r2SCAN+rVV10 with HSE06 band edges run on CuPt-ordered In2AsP, As antisite on the P site, growth conditions giving the lowest defect formation energy (remark: Its formation energy is below zero at every Fermi level, so either the crystal takes up this defect in bulk, or a competing phase that would limit it isn't listed) finished: defect formation energy of the 0 charge state for E_F at the valence band edge = -0.18 eV